HISS run on one F atom replacing one O atom in amorphous In-Ga-Zn oxide (In:Ga:Zn atomic ratio 2:2:1), at an O site originally bonded to Ga at 1.79 Å, In at 2.10 Å, In at 2.12 Å (remark: a learned potential made the glass; not checked against measurements; one site in one model) finished: (−/+) transition level below the conduction band = -0.32 eV
r2SCAN run on •C≡Si3 center with H added close to the SiO2/4H-SiC{0001} interface of model 3, 0.9 Å into the 4H-SiC from interface 2, the C face, (000-1), of 4H-SiC against SiO2 (remark: one site in one model; a lower structure may be missing; the same calculation in HSE06 missed its lab check) finished: binding energy (positive if bound) relative to interstitial H 5.0 Å into the 4H-SiC (Fermi level at the VBM of 4H-SiC) = 2.96 eV, binding energy (positive if bound) relative to interstitial H 5.0 Å into the 4H-SiC (Fermi level at mid-gap of 4H-SiC) = 4.26 eV, binding energy (positive if bound) relative to interstitial H 5.0 Å into the 4H-SiC (Fermi level at the CBM of 4H-SiC) = 1.96 eV
B3LYP-D4/C-PCM run on the fourth transition state in the aqueous cleavage of the Si-N bond of Si(OH)3-NHSiF3 (a cluster model of silicon nitride) by HF2⁻, 3 further explicit waters, etchant at 1 mol/L, associative path; at this point: Si-N breaks finished: distance between the central Si and the leaving N = 2.289 Å, imaginary-mode frequency ν_i (magnitude) = 98 cm^-1
r2SCAN run on Ir (Fm-3m), substitutional Cr (CrIr) (remark: it's magnetic in only some functionals) finished: ΔV_rel, 216-site supercell = -1.7 Å^3, minimum interatomic distance between the defect atom and Ir = 2.70 Å, net atomic charge of the Cr defect atom from Bader analysis = 1.13 e, m_loc(Cr defect), sign relative to the total moment of the cell = 2.21 μ_B
r2SCAN run on Ti (P63/mmc), S substituting for Ti at the I2 intrinsic stacking fault on (0001) (remark: this method missed its lab check; the reference site may not be converged; a lower structure may be missing; this method probably overstates the magnetism) finished: Δγ per 1% of sites (dilute random solution estimate) = -27.9 mJ/m²
transition-state theory on HSE06-D3(BJ)//r2SCAN+rVV10 run on a-Al2O3 slab with 7.2 surface OH per nm², MoO2Br2 adsorbed on a full inhibitor layer of acetylacetone (enol) (bound by Hacac + OH* → C5H7O2* + H2O; 3.6 per nm²), less one molecule per cell,, 1.11 nm² cell (remark: not checked against measurements; one patch of a glass that a learned potential made; the slab has a lower form; with estimated vibrations) finished: Arrhenius parameter E_a of molecular desorption at 400 °C = 1.21 eV, log10(k_des/s⁻¹) for molecular desorption at 250 °C = 6.3, log10(k_des/s⁻¹) for molecular desorption at 400 °C = 8.9, log10(k_des/s⁻¹) for molecular desorption at 550 °C = 10.5
harmonic transition-state theory on rev-vdW-DF2 run on the reaction MoO(EtCp)* → MoO* + (EtCp)* on Mo(110) (remark: this method missed its lab check on barriers; the saddle has no imaginary mode on a rigid slab) finished: 200 °C forward rate constant, log10(k/s⁻¹) = 3.8, 300 °C forward rate constant, log10(k/s⁻¹) = 5.3, 400 °C forward rate constant, log10(k/s⁻¹) = 6.3, log10 of the reverse reaction rate per site in s⁻¹ at unit coverages and 300 °C = 8.9
B3LYP-D4/C-PCM run on second transition state in the aqueous cleavage of the Si-Si bond of Si(OH)-Si under the dimer of a nine-atom cage cut from Si(100) and capped with H (a cluster model of silicon) by water, 3 further explicit waters, in pure water, direct path with no adduct; at this point: 2 H transfers finished: Si–Si distance to the leaving group = 3.928 Å, imaginary-mode frequency ν_i (magnitude) = 1004 cm^-1
BEEF-vdW on rev-vdW-DF2 geometries run on clean Ag(111) single-crystal surface, ordered monolayer of the thiol C11H24S (R-SH → RS* + ½ H2, R = undecyl), 5.56 molecules per nm², 2 per cell (remark: not checked against measurements; without the metal adatoms that real thiolates bind) finished: reaction energy per molecule relative to the uncoated surface and gas-phase molecules (negative = favorable) = -0.95 eV
HSE06 + Boltzmann transport with a constant relaxation time run on Ir4Ba3Ge16 (I4/mmm), r2SCAN structure (remark: the same calculation in r2SCAN missed its lab check on Hall coefficients for a constant mean free path; a component's sign depends on the scattering that is assumed) finished: normal Hall coefficient at 295 K (low field along a, negative for n-type conduction) = 3.12 ×10⁻¹⁰ m³/C, R_H (ordinary, B → 0, B ∥ c, T = 295 K, negative if electron-like) = 0.466 ×10⁻¹⁰ m³/C, orientation-averaged normal Hall coefficient at 295 K (low field, negative for n-type conduction) = 2.24 ×10⁻¹⁰ m³/C
binary-encounter-Bethe (BEB) theory on Hartree-Fock orbitals with an ωB97M-V threshold run on gaseous Ga(O)Me, name: methyloxogallium (remark: not checked against measurements) finished: k_ion (Maxwellian electrons, k_BT = 2 eV) = 2.7e-16 m³/s, k_ion (Maxwellian electrons, k_BT = 3 eV) = 1.9e-15 m³/s, k_ion (Maxwellian electrons, k_BT = 5 eV) = 1.1e-14 m³/s, k_ion (Maxwellian electrons, k_BT = 10 eV) = 5.4e-14 m³/s
optB88-vdW//r2SCAN+rVV10 run on amorphous TiO2 with 4.1 OH per nm², reaction O-[C3H9Si]* + Hf(NMe2)4 → O-Hf(NMe2)3* + [C3H9Si]NMe2 (Hf(NMe2)4 = tetrakis(dimethylamido)hafnium) at a full inhibitor layer of (dimethylamino)trimethylsilane (bound by SiMe3(NMe2) + H* → SiC3H9* + C2H7N; 3.4 per nm²), less one molecule per cell,, 1.46 nm² cell (remark: not checked against measurements; one patch of a glass that a learned potential made) finished: reaction energy with the products still adsorbed, referenced to the separated reactants = -0.62 eV, energy of the separated products relative to the separated reactants = -0.47 eV
RPBE//rev-vdW-DF2 run on CCOH/Cu(111) adsorption system (remark: the same calculation in rev-vdW-DF2 missed its lab check) finished: formation energy (gas-phase references: CH4, H2O, H2) = 5.40 eV
ωB97M-V//PBE0-D3(BJ) run on gas-phase reaction W(NtBu)2Et2 → W(NtBu)2Et + Et finished: bond dissociation enthalpy (BDE) at 298 K = 312.8 kJ mol⁻¹, ΔG_rxn at 298 K and 1 bar = 253 kJ mol⁻¹, ΔG_rxn at 500 K and 1 bar = 211 kJ mol⁻¹, ΔG_rxn at 700 K and 1 bar = 169 kJ mol⁻¹
RPBE run on MeNH2 adsorbed on bare NiSi(010), in the setting Pnma, whose b is the shortest axis, coverage 0.89 per nm², intact (remark: not checked against measurements; the thin slab distorts; the surface is metastable, as it has a lower form) finished: binding energy to the surface (negative if bound) = -0.85 eV
PBEsol run on 180° DW on (110) in o-ZrO2 (Pca21), with the tetragonal pattern kept and the polar layers in register (remark: not checked against measurements) finished: wall energy = 270.2 mJ/m², barrier for the whole wall to move one step with oxygen crossing the cation plane = 646.4 mJ/m², change in polarization across the wall, with oxygen crossing the cation plane = 132.6 μC/cm²
rev-vdW-DF2 with spin-orbit coupling run on 5-layer stack of MoS2 in AbA BcB CaC AcA CbC stacking, sites lettered from the bottom, anions in capitals (remark: not checked against measurements) finished: average electrostatic potential at the atoms of layer 2 relative to those of layer 1 (layers numbered from the bottom) = -52.8 mV, average electrostatic potential at the atoms of layer 3 relative to those of layer 2 (layers numbered from the bottom) = -63.1 mV, average electrostatic potential at the atoms of layer 4 relative to those of layer 3 (layers numbered from the bottom) = -1.4 mV, average electrostatic potential at the atoms of layer 5 relative to those of layer 4 (layers numbered from the bottom) = -69.7 mV
r2SCAN+rVV10 run on a free-standing (0001) film of 3 cation layers cut from wurtzite (P63mc) AlN, 2×2 cell, with 1 × (N³⁻ added on the positive face and N³⁻ taken off on the negative face) per 33 Å² cell (remark: not checked against measurements; unsure, as the film's gap is nearly or fully closed in r2SCAN+rVV10; rough, as the bare film leaves this phase) finished: energy change ΔE on adding charges to the faces of the bare film, per pair (negative if exothermic) = 6.361 eV
r2SCAN run on InGaZnO4 quenched into the amorphous state at 270 K ps⁻¹, In atom (bonded to 5 O; 2.75 Å from the defect) at an O vacancy holding one H (charge +1; as H on metal; the missing O was bonded to 2 In and 2 Ga; nearest metals Ga at 1.9 Å, In at 2.2 Å, Ga at 2.6 Å, In at 2.8 Å and In at 3.5 Å) (remark: such values missed their lab check, which had only other elements; a learned potential made the glass) finished: C_Q(¹¹⁵In) = 243 MHz, asymmetry η_Q of the quadrupole coupling tensor = 0.73
r2SCAN+rVV10 run on O2 adsorbed on hydroxylated monoclinic HfO2(-111), with 2.3 terminal OH, 2.3 bridging OH and 2.3 H2O per nm², coverage 0.76 per nm², intact finished: surface distortion energy = 0.01 eV, deformation energy of the adsorbate = 0.00 eV, interaction energy of adsorbate and substrate frozen in their adsorbed geometries = -0.25 eV, non-local dispersion part of the adsorption energy = -0.13 eV, change in zero-point energy upon adsorption = 0.02 eV, highest harmonic wavenumber of the adsorbate = 1610 cm^-1
r2SCAN+rVV10 run on metal-ferroelectric-metal stack of (001)-oriented Pca2_1 HfO2 and Si-terminated NiSi2(001) at zero bias, 8 cation planes thick, fluorite-type NiSi2 strained to fit the film, abrupt single-domain model, polarization counted from cubic fluorite (remark: not checked against measurements) finished: minimum in-plane principal strain applied to the electrode to match the film (positive for tension) = -6.7 %, maximum principal strain of the electrode matched to the film (tensile positive) = -2.8 %
transition-state theory on r2SCAN+rVV10 run on Ge(111), with one H on each top Ge atom, reaction Ge-H* + HfCl4 → Ge-HfCl3* + HCl (ligand exchange on a hydrogen-ended surface), 1.25 nm² cell (remark: not checked against measurements) finished: log10 of the rate constant in s⁻¹ from the adsorbed state at 300 °C = -2.4, log10 of the rate constant in s⁻¹ from the adsorbed state at 400 °C = -0.1
rev-vdW-DF2 run on the reaction AlCl3* + ScBr3* → AlBrCl3* + ScBr2* on Al/Sc-terminated Al3Sc(111) (remark: this method puts whole depositions too far uphill) finished: reaction energy for separately adsorbed reactants and products = 1.34 eV
ωB97M-V/SMD//B3LYP-D4 with 12 explicit outer waters run on the aqueous equilibrium C4H6O4 ⇌ C4H5O4⁻ + H⁺, ligand, in any protonation state: succinate (remark: the method's mean absolute error on like measurements is 1.1 log units) finished: acidity constant pK_a at 25 °C = 4.8, standard reaction free energy ΔG° at 25 °C = 27.3 kJ mol⁻¹
ωB97M-V/SMD//B3LYP-D4 with 12 explicit outer waters plus a DLPNO-CCSD(T) correction found without them run on the aqueous equilibrium [ZnCl3(H2O)]⁻ ⇌ [ZnCl3(OH)]²⁻ + H⁺ (remark: the same calculation in ωB97M-V/SMD missed its lab check; the method's mean absolute error on like measurements is 1.9 log units) finished: acidity constant pK_a at 25 °C = 9.6
ωB97M-V/SMD//B3LYP-D4 with no outer waters run on aqueous [Ti(C2H4NO2)(OH)3(H2O)], distorted octahedral, singlet, ligand bound by 1 amine N and 1 carboxyl O; ligand, in any protonation state: glycinate finished: highest occupied molecular orbital (HOMO) energy = -10.294 eV, lowest unoccupied MO energy (orbital may be spatially diffuse) = 0.605 eV, solvation free energy (continuum model) = -168.6 kJ mol⁻¹, molecular dipole moment = 12.83 D
HSE06 ΔSCF on r2SCAN geometries run on diamond cubic Si (Fd-3m), B on Si's site next to Pt on Si's site, charge +1, atom: Si with 1 Pt at 2.38 Å and 3 Si at 2.38 to 2.39 Å, 2.4 Å from the defect (remark: such values missed their lab check; one k-point can split like atoms by about 0.3 eV; the frozen core may make Si's shifts 10 to 20% too large) finished: Si 2p core-level shift relative to the perfect crystal = 0.74 eV
optB88-vdW//r2SCAN+rVV10 run on a-SiO2 slab with 4.1 surface OH per nm², reaction [C4H10O3P]* + Ru(PhEt)(Et-chd) → [C4H10O3P]Ru(PhEt)* + Et-chd (Ru(PhEt)(Et-chd) = (1-ethyl-1,4-cyclohexadiene)(ethylbenzene)ruthenium) at a full inhibitor layer of butylphosphonic acid (bound by BuPO3H2 + OH* → PC4H10O3* + H2O; 3.4 per nm²), 1.45 nm² cell (remark: not checked against measurements; one patch of a glass that a learned potential made; the slab has a lower form) finished: energy of the separated products relative to the separated reactants = 2.47 eV
rev-vdW-DF2 run on N2/Co(0001) adsorption system finished: shortest adsorbate-to-substrate N–Co bond distance = 1.81 Å, length of the N–N bond in the adsorbed state = 1.12 Å
r2SCAN+rVV10 on rescaled rev-vdW-DF2 geometries run on substitutional I on one Si site 3.2 Å below the Si-terminated Mo3Si(110) surface (remark: the same calculation in rev-vdW-DF2 missed its lab check on pure metals) finished: substitution energy of I for Si (I referenced to gas-phase HI minus ½ H2, Si to solid Si) = 5.07 eV
r2SCAN+rVV10 run on a single Ru adatom on TiN(111), with a full layer of O in the places of the next N (remark: an idealized termination) finished: adatom–O bond length (shortest) at the lowest-barrier diffusion transition state = 2.10 Å, h_TS of the easiest hop (zero at the clean surface's outermost atom) = 1.36 Å, net atomic charge from Bader analysis at the saddle of the easiest hop = 0.66 e, abs(m_s) of the adatom from Hirshfeld partitioning, saddle point of the lowest-barrier hop = 2.06 μ_B
r2SCAN run on CoSi2 (Fm-3m), fluorite-type structure, in uniaxial strain normal to (111), lateral lattice held finished: tensile stress (true) at 1.2% extension = 3.82 GPa, tensile stress (true) at 3% extension = 8.97 GPa, tensile stress (true) at 6% extension = 15.9 GPa, tensile stress (true) at 9% extension = 20.0 GPa, tensile stress (true) at 10.5% extension = 20.6 GPa, tensile stress (true) at 11.2% extension = 20.8 GPa